First-principles data

At the r²SCAN level, a substitutional Ga impurity at the Ca site in CaF2 (space group Fm-3m) shows a shortest Ga–F separation, defect charge -3 of 2.41 angstrom and a Ga off-site displacement, q = -3 of 0.82 angstrom.